potassium actinium tin sulfide (KAc$_{3}$SnS$_{7}$) in P6$_{3}$
functional: r²SCANh
average volume per atom: 26.5 Å³/atom